MACE-MPA-0 (machine-learned potential) predicts that CuLiPd6Pt4 (#139) has a heat of formation of -0.12 eV atom⁻¹.
LDA gives MgCd3O4 (I4/mmm) a heat of formation of -1.76 eV atom⁻¹.